First-principles data

## NiAg [Pm-3m]
DFT-PBEsol results
remark: doubtful
DOS within ~0.2 eV of EF: 1.192 states/eV per atom
spin polarisation of the electronic states near the Fermi level: -52.47 %